DFT results

NaLiTiF6 (space group P312, #149) by DD-r2SCANH → calculated bandgap energy 10.43 eV
LaY2O4I (space group P4/mmm, #123), on the lattice of LaSb2O4I by HSE → calculated bandgap energy 3.13 eV
TaNbMn (space group Imma, #74), on the lattice of TaVMn by HSE12 (remark: doubtful: it relaxed to a cell whose proportions differ from the given one's by over 8%) → calculated bandgap energy 0.00 eV
Zr2Pt2GaP (space group I-42d, #122) by r²SCAN → calculated bandgap energy 1.26 eV
FeNiZn2 (space group P4/mmm, #123) by r²SCAN → calculated bandgap energy 0.00 eV
BaRuAs (space group P4/nmm, #129), +2% biaxial strain in the (001) plane by HSE → calculated bandgap energy 0.00 eV
Ag6SbAsO8 (space group P23) by HSE (remark: doubtful) → calculated bandgap energy 0.99 eV
elpasolite Cs2NaLuCl6 by PBEsol+D3 → calculated bandgap energy 5.20 eV